Compound  Space group  Case  Method  Result
Ca₃YPt₄Cd₂  C2, #5  -  PET-OMAD-S (machine-learned potential)  bulk modulus 86 GPa
NaCdPS₄  I4̄, #82  -  PBEsol  formation energy -0.60 eV/atom
LaAuS₃  P2₁/m, #11  -  r2SCAN  static dielectric constant 12.6
CaTiPt2Sn  I-4m2  -  PBEsol  elastic constant C33 203.3 GPa; elastic constant C44 24.78 GPa; Poisson's ratio (Hill average) 0.392; longitudinal speed of sound in a polycrystal 3.997 km/s; transverse speed of sound in a polycrystal 1.686 km/s; elastic Debye temperature 208.1 K
post-perovskite magnesium metasilicate  -  +1.12% shear, axes [010] and [100]  r2SCAN  energy relative to the unstrained cell 0.251 meV/atom; shear stress 0.885 GPa
Sc5Al2N7  R-3m  -  PBEsol  shear modulus (Hill average) 157.6 GPa; Young's modulus (Hill average) 382.8 GPa; elastic constant C11 446.9 GPa; elastic constant C12 123.4 GPa; elastic constant C13 97.83 GPa
NiSi2  Fm-3m  -2.25% biaxial strain in the (110) plane  GFN1-xTB (tight binding)  lowest optical phonon at the zone centre (negative if imaginary) 121.8 cm⁻¹
PdPtAgAl  I4/mmm  -  r2SCAN  lowest optical phonon at the zone centre (negative if imaginary) 84.21 cm⁻¹